Task: estimate the rSCAN result for Sr2TiPbO6 (Fm-3m, #225).
Answer: electron effective mass 0.38 electron masses

Task: estimate the DFT-PBEsol result for RbAu3Te2 (P-3m1, #164) (remark: doubtful: two programs disagree under PBEsol).
Answer: electron effective mass 0.63 electron masses

Q: What does DFT-r2SCAN give for Mg6ZnS2Se5 (R3m)?
A: The electron effective mass is 0.22 electron masses.

Q: What does TM give for HgScOSe (C2/m, #12)?
A: The electron effective mass is 1.09 electron masses.

Task: estimate the DFT-r2SCAN result for Cs4BaSr3As2Sb2 (Fmm2).
Answer: electron effective mass 0.26 electron masses

Task: estimate the DFT (LDA) result for Al4AsSb3 (P-4m2).
Answer: electron effective mass 0.18 electron masses

Q: What does DFT-r2SCAN give for CaTiIrIn (F-43m, #216)?
A: The electron effective mass is 1.21 electron masses.

Task: estimate the DFT-PBEsol result for AlInSSe2 (Cc, #9).
Answer: electron effective mass 0.20 electron masses

Q: What does TASK give for Cu2MnSiSe4 (I-42m, #121)?
A: The electron effective mass is 0.17 electron masses.

Task: estimate the DFT-r2SCAN result for HgZn7S7Se (P3m1, #156).
Answer: electron effective mass 0.18 electron masses

Task: estimate the DFT-PBEsol result for BaSrTe2 (R3m).
Answer: electron effective mass 0.47 electron masses

Task: estimate the r²SCAN+rVV10 result for Pb4Te2Br3Cl (Cm).
Answer: electron effective mass 0.25 electron masses